Computed values

Formula  Space group  System  Theory  Calculated band gap [eV]
SnSi3  Cmcm  -0.75% biaxial strain in the (100) plane  WC  0.00